crystal, space group, case, method, result
CaPtCuGa2, P4/nmm, -, PBEsol, volume per atom 18.0 Å3/atom
RhPt4Cu7, P-3m1, "aluminum replacing platinum (site 2 of 2), 25% Al", WC, density of states within about 0.4 eV of the Fermi energy 0.578 states/eV per atom